Calculated properties

Crystal  Case  Functional  Remark  Result
elementary step SiHF* → SiH* + F* on the Si-terminated (011) surface of PtSi (axes b < a < c)  -  r2SCAN+rVV10//rev-vdW-DF2  the same calculation in rev-vdW-DF2 missed its lab check  activation barrier from the adsorbed reactant 0.60 eV
O-O dimer formed by self-trapped holes (peroxide, defect charge +2) in an amorphous oxide with cation ratio In:Ga:Zn = 3:1:1  in a few-Å radius around an O site at the VB edge, original nearest neighbors Zn 1.87 Å, Ga 1.92 Å, In 2.03 Å  HISS  a learned potential made the glass; not checked against measurements, and a related check on crystals missed; one site in one model  transition level below conduction band (+2/0) 1.51 eV; transition level above valence band (+2/0) 1.38 eV